Simulation summary

O2 Ti1 (Pnma, orthorhombic), (0 1 0) surface plane, film thickness 5.7 Å by HSE -> theoretical band gap 5.03 eV; vs observed: bulk O2 Ti1 (phase not stated): band gap 3.0 eV (bulk)
Al3Ag (Pm-3m), (111) surface, 18.8 Å film by GGA-PBE -> theoretical band gap 0.00 eV
Ge1 Se1 Sn1 Te1 (Pm, monoclinic), nanosheet, 2 layers thick by LDA -> theoretical band gap 0.19 eV
Hf1 S4 Zr1 (C2/m, monoclinic) by GLLB-SC -> theoretical band gap 1.68 eV
B2 C1 Ni2 Y1 (I4/mmm, tetragonal), (1 0 0) surface plane, film thickness 3.5 Å by GGA-PBEsol -> theoretical band gap 0.00 eV; vs observed: bulk B2 C1 Ni2 Y1 (I4/mmm): band gap 0 eV (a metal, no gap)
Hf1 S4 W1 (Pmma, orthorhombic) by PBE+D3(BJ) -> theoretical band gap 0.00 eV
O6 Sn2 Ti1 (C222, orthorhombic) by r²SCAN -> theoretical band gap 3.44 eV
InAuNiSn (P3m1), (11-20) surface, 4.1 Å film by GGA-PBE -> theoretical band gap 0.00 eV